1. amorphous Ga-Zn-O with Ga:Zn = 2:1, O vacancy holding two H (charge +1; as H2; the missing O was bonded to 2 Ga and 2 Zn; nearest metals Ga at 2.2 Å, Ga at 2.3 Å, Zn at 2.3 Å, Zn at 2.4 Å and Zn at 3.4 Å): HSE06 hybrid DFT (remark: not checked against measurements; a learned potential made the glass) energy relative to the mean of the two neighbouring charge states (positive if this form is never stable) 1.69 eV
2. amorphous Ga-Zn-O with Ga:Zn = 1:1, O vacancy holding one H (charge 0; as H on metal; the missing O was bonded to 2 Ga and 2 Zn; nearest metals Zn at 1.8 Å, Ga at 2.1 Å, Zn at 2.6 Å, Ga at 2.8 Å and Zn at 3.1 Å): HSE06 hybrid DFT (remark: not checked against measurements; a learned potential made the glass; it may ionize in a larger cell) energy relative to the mean of the two neighbouring charge states (positive if this form is never stable) 0.46 eV
3. amorphous In-Ga-Zn oxide (In:Ga:Zn = 3:2:1), O vacancy (charge +1; the missing O was bonded to 3 In and 1 Ga; nearest metals Ga at 1.5 Å, In at 1.9 Å, In at 2.3 Å, In at 2.9 Å and Ga at 3.7 Å): HSE06 hybrid DFT (remark: not checked against measurements; a learned potential made the glass) energy relative to the mean of the two neighbouring charge states (positive if this form is never stable) 1.36 eV
4. amorphous In-Ga oxide (In:Ga = 1:5), O vacancy holding one H (charge 0; as H on metal; the missing O was bonded to 1 In and 2 Ga; nearest metals Ga at 1.9 Å, In at 2.2 Å, Ga at 2.3 Å, Ga at 3.1 Å and Ga at 3.5 Å): HSE06 hybrid DFT (remark: not checked against measurements; a learned potential made the glass; a separate and much higher structure than the next lower charge's) energy relative to the mean of the two neighbouring charge states (positive if this form is never stable) 2.02 eV